Simulation summary

WMoSi₄ in Cmmm, (010)-oriented surface, 3.9 Å thin film
functional: DFT-PBEsol
remark: doubtful: it includes the strain energy of another functional's geometry
surface energy: 2.73 J/m2

RbC₂N₃ in Pbcm, (100)-oriented surface, 8.6 Å thin film
functional: PET-MAD-S 1.6 (machine-learned potential)
surface energy: 0.21 J/m2

CuZnS₄ in P2₁/c, (001)-oriented surface, 11.9 Å thin film
functional: PET-OMat-S (machine-learned potential)
surface energy: 0.16 J/m2

GaAlO3 in R-3, (10-11) surface, 4.1 Å film
functional: MACE-MPA-0 (machine-learned potential)
surface energy: 1.16 J/m2

GeSc₂Se₂Te₂ in Imm2, (010)-oriented surface, 8.6 Å thin film
functional: DFT-PBEsol
surface energy: 0.36 J/m2

Be2Cd3S4Te in I-4m2, (100) surface, 5.8 Å film
functional: DFT-PBEsol
surface energy: 0.41 J/m2

WGeSi in I4mm, (100)-oriented surface, 8.1 Å thin film
functional: DFT-PBE
remark: doubtful: it includes the strain energy of another functional's geometry
surface energy: 2.23 J/m2

LiAuSn2 in P-3m1, (10-10) surface, 3.8 Å film
functional: PET-OMat-S (machine-learned potential)
surface energy: 0.42 J/m2

BiVO₄ in P4/nbm, (100)-oriented surface, 5.6 Å thin film
functional: CHGNet 0.3.0 (machine-learned potential)
surface energy: 0.13 J/m2

Pd₂GeSi in P2₁, (100)-oriented surface, 4.9 Å thin film
functional: DFT-r2SCAN
remark: doubtful: it includes the strain energy of another functional's geometry
surface energy: 0.58 J/m2

Heusler MnCo2Si in Fm-3m, (110) surface, 3.9 Å film
functional: DFT (LDA)
surface energy: 2.61 J/m2

C11b NbSi₂, (100)-oriented surface, 8.2 Å thin film
functional: DFT-r2SCAN
surface energy: 2.36 J/m2